crystal, symmetry, system, theory, remark, result
monoclinic ZrO2, P21/c, "Te on O's site, in its lowest form at each charge", DD-r2SCAN, the supercell may bias an open shell's anisotropy; not checked against measurements, "∂E^f/∂ε_biax, (001) plane, tensile ε > 0, q = -1, EF = VBM -480 meV/%; ∂E_form/∂ε for [100] uniaxial loading with free lateral relaxation, tensile strain positive, charge -1, Fermi energy at the VBM -112 meV/%"
zircon-type ZrSiO4, -, "point defect La_{Zr}, lowest-energy configuration for each charge state", DD-r2SCAN, the supercell may bias an open shell's anisotropy; not checked against measurements, "∂E^f/∂ε_biax, (001) plane, tensile ε > 0, q = +1, EF = VBM -348 meV/%; rate of change of the formation energy with uniaxial-stress tensile strain along [100], q = +1, Fermi energy at the valence band edge, lowest value over orientations -186 meV/%; formation energy change per unit tensile strain under [100] uniaxial stress, highest value over orientations, q = +1, EF at the valence band maximum -145 meV/%"
Si2N2O, Cmc2_1, "point defect Mn_{Si}, lowest-energy configuration for each charge state", DD-r2SCAN, the supercell may bias an open shell's anisotropy; not checked against measurements, "∂E^f/∂ε_biax, (001) plane, tensile ε > 0, q = -2, EF = VBM -280 meV/%; ∂E_form/∂ε for [100] uniaxial loading with free lateral relaxation, tensile strain positive, charge -2, Fermi energy at the VBM -161 meV/%"
m-HfO2, -, "vanadium incorporated on the Hf sublattice, lowest-energy configuration for each charge state", r2SCAN, the supercell may bias an open shell's anisotropy; not checked against measurements, "∂E^f/∂ε_biax, (001) plane, tensile ε > 0, q = -1, EF = VBM 29 meV/%; ∂E_form/∂ε for [100] uniaxial loading with free lateral relaxation, tensile strain positive, charge -1, Fermi energy at the VBM -30 meV/%"
hexagonal La2O3, P-3m1, "point defect Co_{La}, lowest-energy configuration for each charge state", DD-r2SCAN, the supercell may bias an open shell's anisotropy; not checked against measurements, "strain derivative of the formation energy in charge state 0 under tensile biaxial strain in the (001) plane 188 meV/%; rate of change of the formation energy with uniaxial-stress tensile strain along [100], q = 0, lowest value over orientations 27 meV/%; maximum ∂E_form/∂ε over orientations, uniaxial tension along [100] with lateral relaxation, charge state 0 41 meV/%"
InGaZnO4, P2/m, "Fe on Ga's site, with its cations ordered, in its lowest form at each charge", HSE06, the supercell may bias an open shell's anisotropy; not checked against measurements, "∂E^f/∂ε_biax, (001) plane, tensile ε > 0, q = +1, EF = VBM -2 meV/%; ∂E_form/∂ε for [100] uniaxial loading with free lateral relaxation, tensile strain positive, charge +1, Fermi energy at the VBM -15 meV/%"
α-quartz SiO2, P3_221, "point defect Tc_{Si}, lowest-energy configuration for each charge state", DD-r2SCAN, the supercell may bias an open shell's anisotropy; not checked against measurements, "∂E^f/∂ε_biax, (001) plane, tensile ε > 0, q = -1, EF = VBM -118 meV/%; rate of change of the formation energy with uniaxial-stress tensile strain along [100], q = -1, Fermi energy at the valence band edge, lowest value over orientations -74 meV/%; formation energy change per unit tensile strain under [100] uniaxial stress, highest value over orientations, q = -1, EF at the valence band maximum -13 meV/%"
periclase (MgO), -, "point defect P_{O}, lowest-energy configuration for each charge state", r2SCAN, the supercell may bias an open shell's anisotropy; not checked against measurements, "∂E^f/∂ε_biax, (001) plane, tensile ε > 0, q = +1, EF = VBM -278 meV/%; rate of change of the formation energy with uniaxial-stress tensile strain along [110], q = +1, Fermi energy at the valence band edge, lowest value over orientations -166 meV/%; formation energy change per unit tensile strain under [110] uniaxial stress, highest value over orientations, q = +1, EF at the valence band maximum -98 meV/%"
HfZrO4, Pc, "W on Hf's site next to interstitial H, an ordered alloy, in its lowest form at each charge", HSE06, the supercell may bias an open shell's anisotropy; not checked against measurements, "∂E^f/∂ε_biax, (001) plane, tensile ε > 0, q = -1, EF = VBM 10 meV/%; ∂E_form/∂ε for [100] uniaxial loading with free lateral relaxation, tensile strain positive, charge -1, Fermi energy at the VBM 36 meV/%"
alpha-Al2O3, R-3c, "Mn on Al's site, in its lowest form at each charge", r2SCAN, the supercell may bias an open shell's anisotropy; not checked against measurements, "∂E^f/∂ε_biax, (001) plane, tensile ε > 0, q = -1, EF = VBM -313 meV/%; ∂E_form/∂ε for [100] uniaxial loading with free lateral relaxation, tensile strain positive, charge -1, Fermi energy at the VBM -110 meV/%"
rutile SnO2, P42/mnm, "Ga on Sn's site, in its lowest form at each charge", HSEsol, the supercell may bias an open shell's anisotropy; not checked against measurements, "strain derivative of the formation energy in charge state 0 under tensile biaxial strain in the (001) plane 33 meV/%; dE_f/dε (uniaxial stress ∥ [100], tensile ε > 0, q = 0) 6 meV/%"
anatase (TiO2), -, "point defect Co_{Ti}, lowest-energy configuration for each charge state", r2SCAN, the supercell may bias an open shell's anisotropy; not checked against measurements, "∂E^f/∂ε_biax, (001) plane, tensile ε > 0, q = -2, EF = VBM -159 meV/%; ∂E_form/∂ε for [100] uniaxial loading with free lateral relaxation, tensile strain positive, charge -2, Fermi energy at the VBM -64 meV/%"
beta-Si3N4, P63/m, "P on Si's site next to interstitial O, in its lowest form at each charge", DD-r2SCAN, the supercell may bias an open shell's anisotropy; not checked against measurements, "strain derivative of the formation energy in charge state 0 under tensile biaxial strain in the (001) plane -232 meV/%; rate of change of the formation energy with uniaxial-stress tensile strain along [100], q = 0, lowest value over orientations -93 meV/%; maximum ∂E_form/∂ε over orientations, uniaxial tension along [100] with lateral relaxation, charge state 0 -40 meV/%"
bixbyite Y2O3, -, "(N_{O}–H_{i}) defect complex, lowest-energy configuration for each charge state", DD-r2SCAN, the pair may not be bound; the supercell may bias an open shell's anisotropy; not checked against measurements, "minimum dE_f/dε over defect orientations for biaxial tensile strain in the (001) plane, q = +3, EF at the VBM -182 meV/%; max. slope of formation energy vs. (001) biaxial tensile strain across orientational variants of the defect, q = +3, EF = VBM 2 meV/%; rate of change of the formation energy with uniaxial-stress tensile strain along [110], q = +3, Fermi energy at the valence band edge, lowest value over orientations -87 meV/%; formation energy change per unit tensile strain under [110] uniaxial stress, highest value over orientations, q = +3, EF at the valence band maximum 23 meV/%"
HfSiO4, I4_1/amd, "point defect Mn_{Hf}, lowest-energy configuration for each charge state", r2SCAN, the supercell may bias an open shell's anisotropy; not checked against measurements, "strain derivative of the formation energy in charge state 0 under tensile biaxial strain in the (001) plane 233 meV/%; rate of change of the formation energy with uniaxial-stress tensile strain along [100], q = 0, lowest value over orientations 103 meV/%; maximum ∂E_form/∂ε over orientations, uniaxial tension along [100] with lateral relaxation, charge state 0 118 meV/%"
beta-Ga2O3, C2/m, "Cu on Ga's site, in its lowest form at each charge", DD-r2SCAN, the supercell may bias an open shell's anisotropy; not checked against measurements, "strain derivative of the formation energy in charge state 0 under tensile biaxial strain in the (001) plane 24 meV/%; dE_f/dε (uniaxial stress ∥ [100], tensile ε > 0, q = 0) 7 meV/%"
bixbyite In2O3, Ia-3, "N on O's site next to interstitial H, in its lowest form at each charge", HSE06, the pair may not be bound; the supercell may bias an open shell's anisotropy; not checked against measurements, "minimum dE_f/dε over defect orientations for biaxial tensile strain in the (001) plane, q = +3, EF at the VBM -224 meV/%; max. slope of formation energy vs. (001) biaxial tensile strain across orientational variants of the defect, q = +3, EF = VBM -71 meV/%; rate of change of the formation energy with uniaxial-stress tensile strain along [110], q = +3, Fermi energy at the valence band edge, lowest value over orientations -96 meV/%; formation energy change per unit tensile strain under [110] uniaxial stress, highest value over orientations, q = +3, EF at the valence band maximum -4 meV/%"